We ran GGA-PBEsol on a neutral aluminum-on-arsenic antisite (site 5 of 6) in Al₇PAs₆ (R3m) (42-atom supercell, elemental reference states) (remark: doubtful) and found that its ΔE_f is 3.69 eV. When Ti5Cu (Cmmm) is calculated with EAM (force field), the bulk modulus K is 102 GPa. When the (10-11) surface of lanthanum silver telluride LaAg₈Te₆ (R-3) (12.6 Å thick film) is calculated with HISS, the computed VBM–CBM gap is 0.00 eV. When the (100) surface of Rb2CrCl4 (I4/mmm) (9.9 Å film) is calculated with r²SCAN, the average nearest-neighbor distance ⟨d_NN⟩ is 2.676 Å, the z_max − z_min of the slab's atomic positions is 7.878 Å and the separation of the closest pair of atoms is 2.394 Å. We ran rMS-RPBEl on the tantalum tungsten carbide Ta₇WC₄ (Pm) and found that its density of states within about 0.4 eV of the Fermi energy is 0.310 states/eV per atom. When a (10-10)-cut slab of Ti₃Ni₃GeSi₂ (ca. 10 Å thick, in the ordered crystal's own setting, outermost Si sites occupied by Pb) is calculated with r²SCAN, the work function φ is 3.87 eV. We ran GGA-PBEsol on the (10-10) surface of yttrium zirconium nitride YZrN₂ (R-3m) (9.5 Å thick film) and found that its specific surface energy is 2.81 J/m². We ran r2SCAN+SOC on N substituting for B in Mg2Rh5B4 (Fmmm) (25% N) and found that its density of states within about 0.4 eV of the Fermi energy is 0.330 states/eV per atom. When a neutral yttrium-site vacancy in intermetallic YRhAu₂ (P4/mmm) (32-atom supercell, elemental reference states) is calculated with PET-MAD-S 1.6 (machine-learned potential), the ΔE_f is 3.65 eV. When TiZnBi (I4/mmm) is calculated with r²SCAN, the a-axis lattice constant is 4.209 Å, the lattice parameter c is 13.82 Å, the crystal density is 8.745 g cm⁻³, the average nearest-neighbor distance ⟨d_NN⟩ is 2.836 Å and the separation of the closest pair of atoms is 2.776 Å. When the (001) surface of ferrous pseudobrookite (FeTi₂O₅) (15.0 Å thick film) is calculated with PET-OMat-S (machine-learned potential), the specific surface energy is 0.97 J/m². We ran r2SCAN+rVV10 on the (11-20) surface of indium manganese vanadium fluoride InMnVF₆ (P312) (8.2 Å thick film) and found that its ionization energy is 5.26 eV. We ran SevenNet-l3i5 (machine-learned potential) on Pb₂SnSSe₂ (Cm) and found that its volume per atom is 28.3 Å3/atom. We ran r2SCAN+D3(BJ)-ATM on the (010) surface of MgBeSe2 (Cm) (5.8 Å film) and found that its specific surface energy is 0.61 J/m². We ran PET-OMAD-S (machine-learned potential) on the (110) surface of half-Heusler NaCdAs (4.6 Å thick film) and found that its specific surface energy is 0.31 J/m². When MgZnGa₄Se₆Te₂ (C2) is calculated with HSE, the formation energy from the elements is -0.74 eV atom⁻¹. We ran r²SCAN on MoFe4 (I4/m) (remark: doubtful) and found that its volume per atom is 12.4 Å3/atom. We ran HSE on a neutral Si vacancy (site 1 of 4) in H-type La2Si2O7 (P-1) (44-atom cell, from the pure elements) (remark: doubtful: it includes the strain energy of another functional's geometry) and found that its ΔE_f is 12.06 eV. We ran SevenNet-0 (machine-learned potential) on thallium on the indium site in intermetallic Mg₆InSn (P4/mmm) (1 in every 8 substituted) and found that its substitutional energy is 0.21 eV. When a neutral Ag-on-Pd antisite in Pd2AgSe4 (Fd-3m) (56-atom cell) is calculated with SCAN+rVV10, the density of states within about 0.4 eV of the Fermi energy is 0.476 states/eV per atom. We ran MACE-MPA-0 (machine-learned potential) on the (100) surface of Li2RuSnO6 (Pnn2) (4.9 Å film) and found that its specific surface energy is 0.57 J/m². We ran AM05 on Mo substituting for Ni in delta-Al3Ni2 (P-3m1) (1 in 12) and found that its density of states within about 0.4 eV of the Fermi energy is 0.391 states/eV per atom. When Pb substituting for Sn (site 1 of 2) in MgZnSn2As4 (I-4) (1 in 10) is calculated with r²SCAN, the a-axis lattice constant is 5.970 Å, the lattice parameter c is 11.94 Å, the average distance from the dopant site to its 4 nearest neighbors is 2.703 Å and the ΔV_atom/V_atom is 0.534 %. When a neutral Si-on-Rh antisite in LaRhSiN (P4/nmm) (32-atom cell, from the pure elements) is calculated with GGA-PBEsol, the ΔE_f is 1.83 eV.